Cd2SeTe in P-4m2, neutral Se vacancy, 32-atom cell | DFT (PBE) | calculated widest gap near the Fermi level: 0.984 eV | calculated gap between filled and empty levels: 0.984 eV